{"formula": "Ag adatom on a free-standing graphene sheet with a C monovacancy edged by 3 N dopants, one on each rim site", "case": "at the transition state for crossing the sheet", "xc": "r²SCAN+rVV10", "sheet deformation energy [eV]": 3.39}
{"formula": "Ta/h-BN (one Ta atom, pristine unsupported monolayer)", "case": "at the transition state for crossing the sheet", "xc": "r²SCAN+rVV10", "sheet deformation energy [eV]": 12.41}
{"formula": "one Zr atom on free-standing graphene with a divacancy whose 4 rim atoms each carry one H", "case": "at the transition state for passing through", "xc": "r²SCAN+rVV10", "sheet deformation energy [eV]": 3.29}
{"formula": "one Ca atom on free-standing monolayer h-BN with a four-atom hole (one B and its three neighbours)", "case": "at the transition state for passing through", "xc": "r²SCAN+rVV10", "sheet deformation energy [eV]": 0.44}
{"formula": "Li single atom + V_S(top) in free-standing 1H-WS2 monolayer", "case": "at the transition state for crossing the sheet", "xc": "r²SCAN+rVV10", "remark": "the path crosses beside the opening", "sheet deformation energy [eV]": 2.72}
{"formula": "Pd single atom + V_Se(top) in free-standing 1H-MoSe2 monolayer", "case": "at the transition state for crossing the sheet", "xc": "r²SCAN+rVV10", "sheet deformation energy [eV]": 4.70}
{"formula": "one Ti atom on free-standing monolayer 1H-MoS2 with two S vacancies, one in each face and as close as they can be, at 2% biaxial tension", "case": "at the transition state for passing through", "xc": "r²SCAN+rVV10", "sheet deformation energy [eV]": 2.96}
{"formula": "Sr/h-BN (one Sr atom, pristine unsupported monolayer)", "case": "at the transition state for crossing the sheet", "xc": "r²SCAN+rVV10", "sheet deformation energy [eV]": 14.11}
{"formula": "one Sn atom on free-standing monolayer 1H-MoS2 with O in place of one S of the upper face", "case": "at the transition state for passing through", "xc": "r²SCAN+rVV10", "sheet deformation energy [eV]": 8.67}
{"formula": "one He atom on free-standing graphene with a six-atom hole (one ring) whose 6 rim atoms are replaced by O", "case": "at the transition state for passing through", "xc": "r²SCAN+rVV10", "deformation energy E_def of the sheet [eV]": 0.00, "net spin moment [μ_B]": 0.00}
{"formula": "one Ag atom on free-standing pristine monolayer 1H-MoS2", "case": "at the transition state for passing through", "xc": "r²SCAN+rVV10", "sheet deformation energy [eV]": 7.63}
{"formula": "isolated Ni atom on a suspended pristine InSe monolayer", "case": "at the transition state for crossing the sheet", "xc": "r²SCAN+rVV10", "sheet deformation energy [eV]": 0.72}